Compound; Symmetry; System; Theory; Remark; Result
zinc-blende Si₀.₅Ge₀.₅; -; palladium atom occupying a silicon lattice site, atomically ordered alloy, net magnetization 0 μB/cell (q = 0), 1 μB/cell (q = -1); DD-r2SCAN; "the same atoms are lower as another defect; the spin is unsure; the carrier changes its orbital on the way; from an extrapolated curve; such barriers missed their lab check, and real ones can be far lower"; classical barrier for electron capture at charge state 0 (configuration-coordinate diagram) 0.28 eV
SiO₂ (amorphous, OH surface density 4.1/nm²); -; etch step (*O)3Si(OH) + H3PO4(g) → (*O)2Si(OH)(OPO(OH)2) + *OH (H3PO4 breaking the Si-O back bond), reacting Si initially has O nearest neighbors at 1.59, 1.62, 1.64 and 1.65 Å and loses its bond to the one at 1.65 Å, 1.45 nm² cell; transition-state theory on HSE06-D3(BJ)//r2SCAN+rVV10 with a ωB97M-V cluster correction; "r2SCAN+rVV10 missed its lab check on barriers; a higher saddle may lie on the way; one patch of a glass that a learned potential made; one site of one small amorphous model; the surface is metastable, as it has a lower form"; "base-10 logarithm of the reaction rate in s⁻¹ per unoccupied site, starting from the gaseous reactant at 1 Torr and 600 °C 1.2; log10 of the rate constant in s⁻¹ for reaction from the adsorbed state at 25 °C -6.3; log10 of the rate constant in s⁻¹ for reaction from the adsorbed state at 250 °C 1.8; log10 of the rate constant in s⁻¹ for reaction from the adsorbed state at 600 °C 6.1"
slab model of the orthorhombic Pca21 ZrO₂ (101) surface (free-standing, 8 cation layers); -; [001] polar axis, NH groups replacing oxygen one for one, 3 per 37 Å² on each face, face polarity from the unrelaxed cut; r2SCAN+rVV10; not checked against measurements; ΔE_bulk of the parent phase relative to the m-phase (P21/c) 34.8 meV per cation
amorphous indium gallium oxide with an atomic In:Ga ratio of 1:2; -; "In atom (bonded to 5 O; 2.69 Å from the defect) at an O vacancy (charge +2; the missing O was bonded to 2 In and 1 Ga; nearest metals Ga at 2.1 Å, In at 2.4 Å, In at 2.7 Å, Ga at 3.0 Å and Ga at 3.4 Å)"; r²SCAN; "not checked against measurements; a learned potential made the glass; without the cell's charged background, about 0.2 eV higher per unit of positive charge; with the core hole its sign may differ"; "initial-state In 1s core-level shift (CLS) from the mean In binding energy in the defect-free film 0.66 eV; initial-state indium 1s core-electron binding energy minus that of the same atom without the defect 0.55 eV"
amorphous InGaZnO₄ cooled from the melt at 270 K/ps; -; 96 O atoms, quenched sample no. 3, free of defects; LAK on r2SCAN geometries; "such values missed their lab check; a learned potential made the glass"; "site-averaged absolute value of C_Q for ¹⁷O (all O sites) 3.56 MHz; average magnitude of C_Q(¹⁷O) for the 48 O atoms bonded to 3 metals 4.60 MHz; average magnitude of C_Q(¹⁷O) for the 47 O atoms bonded to 4 metals 2.43 MHz"
Cu₂LaSi₂; I4/mmm; r2SCAN-optimized geometry; r²SCAN; -; "ballistic conductance per unit area across the (001) plane 0.505 ×10¹⁵ S/m²; ballistic conductance per unit area across the (100) plane 0.480 ×10¹⁵ S/m²; ballistic conductance per unit area across the (110) plane 0.453 ×10¹⁵ S/m²; ballistic conductance per unit area across the (101) plane 0.488 ×10¹⁵ S/m²; ballistic conductance per unit area across the (111) plane 0.464 ×10¹⁵ S/m²"
(111) face of bare copper; -; ordered monolayer of the thiol C12H10S (R-SH → RS* + ½ H2, R = biphenyl-4-yl), surface density 3.64 molecules per nm², 1 in each cell; rev-vdW-DF2; without the metal adatoms that real thiolates bind; "average number of bonds anchoring the adsorbate to the surface 3 per molecule; average S(molecule)–Cu(surface) bond distance 2.41 Å"
reaction MoH2Cp2(g) + Si2H6(g) → MoSi2(s) + CpH(g) + 5/2 C2H2(g) + 7/2 H2(g); -; -; ωB97M(2) with measured sublimation enthalpies and rev-vdW-DF2's formation energy of the solid; the same calculation in ωB97M-V missed its lab check; enthalpy of reaction at 298 K 2.95 eV
Pca2₁ Hf₀.₅Zr₀.₅O₂ with 6.25% Ge on the cation sites; -; in-plane cell vectors of the polar phase's (001) plane scaled by +1% biaxial strain, own orientation of lowest energy, one special quasi-random Hf₁₅Zr₁₅Ge₂O₆₄ cell; GGA-PBEsol; not checked against measurements; "shortest pseudocubic lattice parameter 4.991 Å; middle pseudocubic lattice parameter 5.064 Å; long-axis lattice parameter of the pseudocubic cell 5.320 Å"
SnBr₄ crystal; -; molecular crystal, sp. gr. P21/c, Z(primitive) = 4; rev-vdW-DF2; -; "ρ 4.021 g/cm3; unique-axis lattice constant 6.934 Å; lowest zone-center optical phonon frequency 21 cm⁻¹"
breaking of the Ti-O bond by HF(aq) in titanium silicate modeled as the cluster Ti(OH)₃-OSi(OH)₃; -; 3 additional explicit H₂O, etchant at 1 mol L⁻¹, path starting with binding of the new group at the metal center; PBE0-D3(BJ)/SMD//B3LYP-D4; "this method missed its lab check; includes the metal's uptake of water; the metal may hold too few waters; forms with a further bridge, which can be much lower, were left out"; free energy of the product complex with respect to the isolated reactants at 25 °C -7.1 kJ mol⁻¹
gaseous GaCl3(NH3)⁻; -; doublet, in loosely held pieces, anion of: amminetrichlorogallium; ωB97X-D3(BJ); -; "Hirshfeld partial charge on gallium 0.16 e; partial charge per Cl atom (Hirshfeld) -0.36 e; Hirshfeld spin on Ga 0.69; Hirshfeld spin population on each Cl atom 0.10"